* CaAl2Si2-type Cd2BaAs2 (space group P-3m1, no. 164): r²SCAN+rVV10 magnetic moment 0.00 μB per atom